Formula, System, Method, Remark, Result
"RuCp2 adsorbed on hydroxylated MgO(111), with 13.1 bridging OH per nm²", "coverage 1.09 per nm², intact", rev-vdW-DF2//r2SCAN+rVV10, not checked against measurements, adsorption energy E_ads (negative = exothermic) -0.50 eV
"H2(ads) on (Al,Sc)-terminated Al3Sc(111) with Cl preadsorbed at 8.6 nm⁻²", 1.16 nm² of surface per periodic cell, r2SCAN+rVV10//rev-vdW-DF2, the same calculation in rev-vdW-DF2 missed its lab check on clean surfaces, E_ads (negative if bound) -0.05 eV
Si3H8 adsorbed on Si-terminated IrSi(011) (axes b < a < c) carrying 7.6 preadsorbed Cl per nm², 1.57 nm² of surface per periodic cell, optB88-vdW//rev-vdW-DF2, the same calculation in rev-vdW-DF2 missed its lab check on clean surfaces, E_ads (negative if bound) -0.52 eV
"BCl3 on H-terminated 4H-SiC(000-1), all top-layer C dangling bonds capped by H", "undissociated, 1.02 molecules/nm²", HSE06-D3//r2SCAN+rVV10, not checked against measurements, adsorption energy E_ads (negative = exothermic) -0.44 eV
NF3 adsorbed on monolayer WSe2 (freestanding), "undissociated, 0.66 molecules/nm²", r2SCAN+rVV10, not checked against measurements, adsorption energy E_ads (negative = exothermic) -0.18 eV
Ni(EtCp)2 adsorbed on Al/Ni-terminated NiAl(110) precovered with 1.8 CH3CH(CH2)CH3 per nm², 1.64 nm² of surface per periodic cell, r2SCAN+rVV10//rev-vdW-DF2, the same calculation in rev-vdW-DF2 missed its lab check on clean surfaces, E_ads (negative if bound) -0.72 eV
Al(CH3)2Cl adsorbed on the Al-terminated Al3Ti(110) surface pre-covered by 15.0 F nm⁻², 1.4 nm² of surface per periodic cell, r2SCAN+rVV10//rev-vdW-DF2, "the same calculation in rev-vdW-DF2 missed its lab check on clean surfaces; the surface itself rearranges; the layer rearranges into a higher form than its reference, and a lower one may exist; the layer has a lower arrangement that the search missed; may include a further rebuilding of the surface", E_ads (negative if bound) -1.15 eV
adsorbed PF3 on the Mo–Si-terminated t-MoSi2(110) surface (t = tetragonal), -, rev-vdW-DF2, this method missed its lab check, "E_ads (negative if bound) -1.75 eV; formation energy (gas-phase references: HF, PH3, H2) -3.15 eV"
"SiH3Cl adsorbed on (111)-oriented, Ni/Si-terminated NiSi after prior adsorption of 2.6 PF3 per nm²", 1.16 nm² of surface per periodic cell, rev-vdW-DF2, this method missed its lab check on clean surfaces; an adsorbed state may be short-lived, E_ads (negative if bound) -0.35 eV; change in adsorption energy relative to the clean surface (positive = weaker binding) 0.00 eV
acetylacetone (enol) adsorbed on amorphous Ta2O5 with 4.7 OH per nm², "undissociated, 0.79 molecules/nm²", rev-vdW-DF2//r2SCAN+rVV10, "not checked against measurements; one small patch, and a learned potential made the glass; the surface is metastable, as it has a lower form", adsorption energy E_ads (negative = exothermic) -1.17 eV
Hf/N-terminated HfN(100) with adsorbed CH3Cl, -, rev-vdW-DF2, this method missed its lab check, "E_ads (negative if bound) -0.57 eV; formation energy (gas-phase references: CH4, HCl, H2) 0.27 eV"
Cu(Me-amd) adsorbed on Al-terminated θ-CuAl2(001) precovered with 15.7 Al per nm², "1.46 nm² cell, Me-amd: N,N'-dimethylacetamidinate", optB88-vdW//rev-vdW-DF2, the same calculation in rev-vdW-DF2 missed its lab check on clean surfaces; the surface itself rearranges; an adsorbed state may be short-lived, E_ads (negative if bound) -4.81 eV
SiH4 on acac-precovered Mo(110) (2.3 acac/nm²), "1.75 nm² cell, acac: acetylacetonate", optB88-vdW//rev-vdW-DF2, the same calculation in rev-vdW-DF2 missed its lab check on clean surfaces; an adsorbed state may be short-lived; it may split as it lands; the layer has a lower arrangement that the search missed, E_ads (negative if bound) -1.97 eV
surface-bound Al(C2H5)Cl2 on aluminum-terminated Ni2Al3(10-11), -, rev-vdW-DF2, this method missed its lab check, "E_ads (negative if bound) -2.41 eV; formation energy taking Al(s), CH4(g), HCl(g) and H2(g) as the reference states -3.16 eV"
SiH3N(CH3)2 adsorbed on Si-terminated tetragonal WSi2(112) precovered with 12.9 O per nm², 1.24 nm² cell, r2SCAN+rVV10//rev-vdW-DF2, the same calculation in rev-vdW-DF2 missed its lab check on clean surfaces; the surface itself rearranges; may include a further rebuilding of the surface, E_ads (negative if bound) -1.65 eV; change in adsorption energy relative to the clean surface (positive = weaker binding) -0.22 eV
RhF6 adsorbed on Al/Rh-terminated RhAl(110) precovered with 5.9 CH3 per nm², 1.01 nm² cell, r2SCAN+rVV10//rev-vdW-DF2, the same calculation in rev-vdW-DF2 missed its lab check on clean surfaces; a pose with a barely broken bond is lower; an adsorbed state may be short-lived; it may split as it lands, E_ads (negative if bound) -7.73 eV
Ir(acac)3 adsorbed on Ir(211) precovered with 5.5 CH3 per nm², "1.82 nm² cell, acac: acetylacetonate", RPBE//rev-vdW-DF2, the same calculation in rev-vdW-DF2 missed its lab check on clean surfaces, E_ads (negative if bound) 3.09 eV; change in adsorption energy relative to the clean surface (positive = weaker binding) 3.43 eV
Al(C2H5)3 adsorbed on Al-terminated γ-TiAl(110) precovered with 2.9 CH3CH(CH3)O per nm², 1.37 nm² cell, rev-vdW-DF2, this method missed its lab check on clean surfaces; it may split as it lands, E_ads (negative if bound) -1.02 eV
Ni(CO)4 adsorbed on Ni-terminated δ-Ni2Si(100) (axes b < a < c) precovered with 22.9 Ni per nm², 1.05 nm² cell, rev-vdW-DF2, this method missed its lab check on clean surfaces; it may split as it lands, E_ads (negative if bound) -2.95 eV
HCOOH on an initially clean (100) surface of Si0.5Ge0.5 with tilted (buckled) dimers in a p(2×2) arrangement, "undissociated, 0.82 molecules/nm²", HSE06-D3//r2SCAN+rVV10, the same calculation in r2SCAN+rVV10 missed its lab check; one random arrangement of the alloy, adsorption energy E_ads (negative = exothermic) -1.17 eV
OH adsorbed on bare NiO(100), "coverage 0.73 per nm², intact", r2SCAN+rVV10, "not checked against measurements; the gap nearly closes, so it's sensitive to the cell and method; no Hubbard U", adsorption energy E_ads (negative = exothermic) -1.90 eV
fluorine adatom on the (110) face of RuAl with both aluminum and ruthenium in the terminating layer, -, r2SCAN+rVV10//rev-vdW-DF2, the same calculation in rev-vdW-DF2 missed its lab check; the slab's lower magnetic state isn't used, E_ads (negative if bound) -4.58 eV; ΔE_form (ref. HF(g) and H2(g)) -0.91 eV
surface-bound MoOI3 on silicon-terminated Mo5Si3(110), -, rev-vdW-DF2, this method missed its lab check, "E_ads (negative if bound) -4.13 eV; formation energy taking Mo(s), HI(g), H2O(g) and H2(g) as the reference states -4.88 eV"
adsorbed SiHCl3 on the Si-terminated CoSi2(111) slab with a preadsorbed acac coverage of 3.4 nm⁻², "1.49 nm² cell, acac: acetylacetonate", rev-vdW-DF2, this method missed its lab check on clean surfaces; the layer rearranges into a lower form than its reference; the layer has a lower arrangement that the search missed, E_ads (negative if bound) -0.32 eV